DFT results

Calculations on F on O's site next to Sr on Hf's site in HfO2 [Pca21] (charge 0, spin 1/2, on the O site with 3 Hf at a mean 2.10 Å, about C1 symmetry, nucleus: Sr with 7 O at 2.31 to 3.04 Å and 1 F at 2.44 Å, part of the defect, 2.33 Å from the atom with the most spin) with HSE06 (remark: this charge is never the stable one; the electron may be partly the host's own; the isotropic part lacks core polarization) yield a smallest-magnitude principal value of the ⁸⁷Sr hyperfine tensor of -12.0 MHz, a ⁸⁷Sr hyperfine principal value A2 (ordered by magnitude) of -12.1 MHz and a ⁸⁷Sr principal hyperfine coupling constant of largest magnitude of -33.2 MHz.
Calculations on a strontium-on-hafnium substitution (Sr_Hf) in ordered Hf0.5Zr0.5O2 [Pc] (polar orthorhombic phase, Hf and Zr in alternate (001) planes, charge -1, spin 1/2, about C1 symmetry, nucleus: Sr with 8 O at 2.32 to 3.06 Å, part of the defect, 2.34 Å from the atom with the most spin) with HSE06 (remark: this charge is never the stable one; the isotropic part lacks core polarization) yield a smallest-magnitude principal value of the ⁸⁷Sr hyperfine tensor of -12.1 MHz, a ⁸⁷Sr hyperfine principal value A2 (ordered by magnitude) of -12.1 MHz and a ⁸⁷Sr principal hyperfine coupling constant of largest magnitude of -32.6 MHz.